DFT results

HfTiCN (P4/mmm), (110) facet, thickness t = 8.8 Å by BLYP → DOS within ~0.2 eV of E$_{F}$ 0.245 states/eV per atom
Nb$_{3}$CN$_{2}$ (P$\bar{6}$2m), (10$\bar{1}$0) facet, thickness t = 17.8 Å by PBEsol → DOS within ~0.2 eV of E$_{F}$ 0.496 states/eV per atom
YRhIn (P-62m), (10-10) surface, 12.8 Å film by LDA → DOS within ~0.2 eV of E$_{F}$ 0.699 states/eV per atom
Nb$_{3}$TiCN$_{3}$ (R3m) by r2SCAN → DOS within ~0.2 eV of E$_{F}$ 0.371 states/eV per atom